{"formula": "TiHfZrSr3O9", "sg": "Amm2", "xc": "RPBE", "remark": "doubtful: the cell and its end members may not have kept one structure", "alloy formation enthalpy from the Cmmm parent compounds Sr3ZrTi2O9 and Sr3ZrHf2O9 [meV/atom]": 0.650}